Formula; Space group; Case; Method; Energy difference ΔE with respect to the unstrained lattice [meV per atom]; Mean in-plane normal stress in the tension-positive convention [GPa]
Cr3Ni; Pm-3n; under biaxial strain of -1% in the (001) plane; MEAM (force field); 3.932; -5.343